First-principles data

Si(111) with a monolayer of H (one on each outermost Si atom), etch step (*Si)3Si• + CH3Cl(g) → (*Si)3SiCl + CH3(g) (the dangling bond taking Cl from CH3Cl), 1.15 nm² supercell; transition-state theory on HSE06-D3(BJ)//r2SCAN+rVV10 with a CCSD(T) cluster correction (remark: this method missed its lab check on barriers; semilocal DFT tends to lower or remove radicals' barriers); log10(r/s⁻¹) for barrier crossing per vacant site from the gas at 1 Torr and 25 °C: -2.3; log10(r/s⁻¹) for barrier crossing per vacant site from the gas at 1 Torr and 250 °C: 0.3; log10(r/s⁻¹) for barrier crossing per vacant site from the gas at 1 Torr and 600 °C: 1.9; log10 of the rate constant in s⁻¹ for reaction from the adsorbed state at 25 °C: 3.8; log10 of the rate constant in s⁻¹ for reaction from the adsorbed state at 250 °C: 7.5
chlorine-terminated Si(001)-2×1 surface, reaction GeCl2(g) + Cl* → GeCl3* (insertion in a surface bond) at a surface Ge atom next to Ge, surface cell area 2.36 nm²; transition-state theory on r2SCAN+rVV10 (remark: not checked against measurements); log10(rate/s⁻¹) per free site from the gas at 1 Torr, 400 °C: -1.3; log10(rate/s⁻¹) per free site from the gas at 1 Torr, 600 °C: -0.7; log10(rate/s⁻¹) per free site from the gas at 1 Torr, 800 °C: -0.3; log10(rate/s⁻¹) per free site from the gas at 1 Torr, 1000 °C: 0.0; log10 of the rate constant in s⁻¹ from the adsorbed state at 400 °C: 7.3; log10 of the rate constant in s⁻¹ from the adsorbed state at 600 °C: 8.3
OH-terminated α-cristobalite SiO2(101), 4.9 single SiOH/nm², reaction O-SiH(NMe2)2* + N2O → O-Si(NMe2)2(OH)* + N2 (oxidant's insertion; following O-H* + SiH(NMe2)3 → O-SiH(NMe2)2* + HNMe2; the grafted Si is bonded to one O of the surface), surface cell area 1.63 nm²; transition-state theory on rev-vdW-DF2//r2SCAN+rVV10 (remark: not checked against measurements); log10(rate/s⁻¹) per free site from the gas at 1 Torr, 100 °C: -18.0; log10(rate/s⁻¹) per free site from the gas at 1 Torr, 200 °C: -13.5; log10(rate/s⁻¹) per free site from the gas at 1 Torr, 300 °C: -10.5; log10(rate/s⁻¹) per free site from the gas at 1 Torr, 400 °C: -8.4; log10 of the rate constant in s⁻¹ from the adsorbed state at 100 °C: -11.8; log10 of the rate constant in s⁻¹ from the adsorbed state at 200 °C: -6.7